Within r²SCAN, Li$_{5}$P (space group R3m) is found to have a magnetization M of 0.00 μ_B/atom.